In$_{2}$O$_{3}$ in No. 12
functional: DFT-LDA
remark: doubtful: it includes the strain energy of another functional's geometry
E$_{form}$: -1.86 eV per atom
observed: In2O3 (Ia-3): formation enthalpy -930.9 kJ/mol (298 K)

WMo in No. 11
functional: PET-OMat-S (machine-learned potential)
E$_{form}$: -0.01 eV per atom

Mg$_{2}$CaHgTe$_{4}$ in No. 160
functional: DFT (PBE)
E$_{form}$: -0.76 eV per atom

In$_{3}$Al$_{3}$N$_{4}$P$_{2}$ in No. 156
functional: PBE+D3
remark: doubtful: it includes the strain energy of another functional's geometry
E$_{form}$: -0.43 eV per atom

Cu$_{2}$Mn$_{2}$PAs in No. 99
functional: DFT (PBEsol)
E$_{form}$: -0.17 eV per atom

YSc2Al2N5 in I4mm
functional: DFT (PBEsol)
E$_{form}$: -1.54 eV per atom

BiSbN$_{2}$Cl$_{2}$ in No. 65
functional: SCAN
remark: doubtful: it includes the strain energy of another functional's geometry
E$_{form}$: 0.23 eV per atom

Ga$_{2}$NP in No. 8
functional: DFT (PBE)
remark: doubtful: it includes the strain energy of another functional's geometry
E$_{form}$: -0.21 eV per atom

SnSi2O6 in C222
functional: DFT (r2SCAN)
remark: doubtful: it includes the strain energy of another functional's geometry
E$_{form}$: -2.50 eV per atom

YNiO$_{3}$ in No. 167
functional: revPBE
E$_{form}$: -2.07 eV per atom

GeSiS$_{4}$ in No. 115
functional: SevenNet-l3i5+D3(BJ) (machine-learned potential)
E$_{form}$: -0.54 eV per atom

SnSi$_{4}$C$_{5}$ in No. 156
functional: DFT (PBE)
E$_{form}$: 0.05 eV per atom

MgCuO2 in P3m1, P3m1 order with 38% unlike pairs
functional: MACE-MPA-0 (machine-learned potential)
E$_{form}$: -1.66 eV per atom

Ta$_{2}$NbN$_{3}$ in No. 194
functional: DFT (PBEsol)
E$_{form}$: -1.16 eV per atom

Sn$_{2}$GeSiO$_{6}$ in No. 146
functional: SCAN
remark: doubtful: it includes the strain energy of another functional's geometry
E$_{form}$: -2.03 eV per atom

In2SeS in P-6m2
functional: PET-OMat-S+D3(BJ) (machine-learned potential)
E$_{form}$: -0.54 eV per atom

FeCoB$_{2}$ in No. 31
functional: PET-OMat-S (machine-learned potential)
E$_{form}$: -0.36 eV per atom

CuBiO$_{2}$ in No. 99
functional: MACE-MPA-0 (machine-learned potential)
remark: doubtful: it includes the strain energy of another functional's geometry
E$_{form}$: -0.87 eV per atom

Hf$_{4}$VCN$_{4}$ in No. 160
functional: DFT (r2SCAN)
remark: doubtful: it includes the strain energy of another functional's geometry
E$_{form}$: -1.66 eV per atom

Zr2WVN4 in Cm
functional: DFT (PBEsol)
E$_{form}$: -1.16 eV per atom

AuInSe$_{2}$ in No. 115
functional: rSCAN
remark: doubtful: it includes the strain energy of another functional's geometry
E$_{form}$: -0.37 eV per atom

BaBiO$_{2}$Br in No. 107
functional: DFT (PBEsol)
E$_{form}$: -1.92 eV per atom

Rb4ZnHgCl8 in Pm
functional: vdW-DF-cx
E$_{form}$: -1.85 eV per atom

GeSiO$_{3}$ in No. 38
functional: DFT (r2SCAN)
E$_{form}$: -2.02 eV per atom